Calculated properties

r²SCAN gives tetragonal Ba2AgIn4Ga3 [P-4m2] a Ba 5p PDOS per atom integrated over occupied states of 5.9, a barycentre of the filled part of the Ba 5p band referenced to the Fermi energy of -13.87 eV, an Ag 4d PDOS per atom integrated over occupied states of 9.8, a barycentre of the filled part of the Ag 4d band referenced to the Fermi energy of -4.93 eV, an In 5s PDOS per atom integrated over occupied states of 1.2 and a barycentre of the filled part of the In 5s band referenced to the Fermi energy of -5.64 eV.
r²SCAN gives triclinic Ni4Pt2Ge [P1] a plasma energy ħω_p of 3.11 eV, a square root of the mean-square Fermi velocity of 2.22 ×10⁵ m/s, an electrical resistivity times electron MFP of 15.3 ×10⁻¹⁶ Ω m², a smallest principal plasma frequency of 2.98 eV, a maximum plasma frequency of 3.25 eV and a ρ0λ along the best axis of 13.9 ×10⁻¹⁶ Ω m².
HSE predicts that rhombohedral tin(IV) selenite (Sn(SeO3)2) [R3] has a computed band gap Eg of 4.60 eV.
r²SCAN predicts that orthorhombic Ca8AlSn2 [Immm] has an absorptive part of the interband relative permittivity at 0.5 eV of 21, an absorptive part of the interband relative permittivity at 0.75 eV of 15, an absorptive part of the interband relative permittivity at 1 eV of 13, an absorptive part of the interband relative permittivity at 1.25 eV of 13, an absorptive part of the interband relative permittivity at 1.5 eV of 20 and an absorptive part of the interband relative permittivity at 2 eV of 18.
r²SCAN gives Zr4RhCu3 [R-3m] a D(EF) of 0.84 per eV per atom.
r²SCAN predicts that tetragonal ZrVAl6 [P4/mmm] has an avg. Im ε_inter for λ from 800 to 2500 nm of 24.
r2SCAN+rVV10 gives trigonal BaMg2Cl6 [P-31m] a ΔEf of -2.46 eV/atom.
r²SCAN gives monoclinic FeRh6Ga [C2/m] a N_3d(EF) of Fe in states/(eV·Fe atom) of 0.69, a N_4d(EF) of Rh in states/(eV·Rh atom) of 0.76, a N_4s(EF) of Ga in states/(eV·Ga atom) of 0.032 and a N_4p(EF) of Ga in states/(eV·Ga atom) of 0.15.